Calculated properties

Calculations on the ligand transfer F* + TiCl4 → Cl* + TiFCl3, which hands Cl to a top Ga atom (originally bonded to 6 F) on sixfold-coordinated site on GaF3(01-12) (2.01 nm² slab cell) with r2SCAN+rVV10 (remark: the saddle covers only part of the step; the saddle may be that of another motion) yield a Cl-Ga separation at the saddle point (bond formed in the reaction) of 2.75 Å, a Ti-F separation at the saddle point (bond formed in the reaction) of 1.78 Å, a r(Ti-Cl) at the TS, bond broken of 4.06 Å, a r(F-Ga) at the TS, bond broken of 2.29 Å and a lower bound on the barrier's imaginary frequency along the reaction coordinate at the transition state of 74 cm^-1.